First-principles data

Compound; Case; Functional; Remark; Stable defect charge from VBM to CBM of amorphous InGaZn4O7 [e]
In_Al defect near the interface between amorphous Al2O3 and the amorphous InGaZn4O7 beneath it; 0.3 Å from interface 2 in a-Al2O3, coordinated by 4 O; HISS; "one site in one model; shallow levels aren't counted"; 0.00